First-principles data

* Ga3AlN2As2 (No. 6): r2SCAN+D3(BJ)-ATM DOS within ~0.4 eV of EF 0.102 states/eV per atom